DFT results

Task: estimate the DFT-r2SCAN result for a Si–H defect pair (Si_Al–Hᵢ) in rhombohedral LAO in R3̄c, rhombohedral (remark: Si_Al–H_i(+2) is lower with its parts further apart).
Answer: metastable (2+/1+) thermodynamic transition level above the valence band edge 4.11 eV